tetragonal Ca₃BN₃ in P4/mmm; r2SCAN meta-GGA; magnetic moment: 0.00 μ_B/atom
orthorhombic PbMnO(BO₃) in Pnma; r2SCAN+U; magnetic moment: 0.57 μ_B/atom
SrMg2Ga2N4 in Cm; r2SCAN+rVV10; magnetic moment: 0.00 μ_B/atom
monoclinic FeCo₆ in C2/m; r2SCAN meta-GGA; magnetic moment: 2.05 μ_B/atom
MgPb2 in P63/mmc; rev-vdW-DF2; magnetic moment: 0.00 μ_B/atom
tetragonal tribarium silicate in I4/mcm; r2SCAN0; magnetic moment: 0.00 μ_B/atom
monoclinic Sc₃Sb₂Se in C2/m; r2SCAN meta-GGA; magnetic moment: 0.00 μ_B/atom
KDy(CO3)2 in C2/c; r2SCAN+rVV10 (remark: 4f moments left out); magnetic moment: 0.00 μ_B/atom
CuSiAsS in R3m; r2SCAN+rVV10; magnetic moment: 0.00 μ_B/atom
cubic In₃GaP₄ in P-43m; r2SCAN meta-GGA; magnetic moment: 0.00 μ_B/atom
Sc2Ge2O7 in Fd-3m; r2SCAN+rVV10; magnetic moment: 0.00 μ_B/atom
tetragonal CrThN₂ in P4/mmm; r2SCAN meta-GGA; magnetic moment: 0.00 μ_B/atom
Ta2O3(TeO3)2 in P21/c; r2SCAN+rVV10; magnetic moment: 0.00 μ_B/atom
orthorhombic NaScSnO₄ in Pmc2₁; HSE06 hybrid DFT; magnetic moment: 0.00 μ_B/atom
KTa3S6 in P-62m; r2SCAN meta-GGA; magnetic moment: 0.03 μ_B/atom
orthorhombic calcium orthovanadate in Cmce; HSE06 hybrid DFT; magnetic moment: 0.00 μ_B/atom
tetragonal Zr₅AlSn₂ in I4/mcm; r2SCAN meta-GGA (remark: the magnetic order is undecided); magnetic moment: 0.06 μ_B/atom
tetragonal Mg₂CdZnSe₄ in I-42m; HSE06 hybrid DFT; magnetic moment: 0.00 μ_B/atom
Ruddlesden–Popper Sr₄Ti₃O₁₀; HSE06 hybrid DFT; magnetic moment: 0.00 μ_B/atom
cubic La₃ScO₆ in Ia-3; HSE06 hybrid DFT; magnetic moment: 0.00 μ_B/atom
trigonal cadmium diphosphide in P-3m1; r2SCAN+D4; magnetic moment: 0.00 μ_B/atom
orthorhombic Y₂AuGe in Amm2; r2SCAN meta-GGA; magnetic moment: 0.00 μ_B/atom
cubic AcAs in Fm-3m; HSE06 hybrid DFT; magnetic moment: 0.00 μ_B/atom
LaYCr2O8 in I-4m2; r2SCAN+U; magnetic moment: 0.17 μ_B/atom
Hg4ZnS5 in R3m; r2SCAN+rVV10; magnetic moment: 0.00 μ_B/atom
CuMgInTe3 in I-42d; r2SCAN meta-GGA; magnetic moment: 0.00 μ_B/atom
orthorhombic LaRhGe₂ in Cmcm; r2SCAN meta-GGA; magnetic moment: 0.00 μ_B/atom
tetragonal SrMg₂UN₄ in I-42m; r2SCAN meta-GGA; magnetic moment: 0.00 μ_B/atom
monoclinic SrMg₉Al₃ in C2/m; GGA-PBEsol; magnetic moment: 0.00 μ_B/atom
orthorhombic Ca₃Ga₂Si₂ in Immm; r2SCAN meta-GGA; magnetic moment: 0.00 μ_B/atom
trigonal Rb₃NaCr₂O₈ in P-3m1; r2SCAN meta-GGA; magnetic moment: 0.00 μ_B/atom
Sr2SiS4 in P21/m; r2SCANh; magnetic moment: 0.00 μ_B/atom